Calculated properties

With r2SCAN+rVV10, we obtain for monoclinic PSe (space group P21/c, #14) a mass density of 3.46 g/cm³, a decomposition energy (negative if stable) of -24 meV per atom and a cohesive energy E_c of 3.21 eV per atom.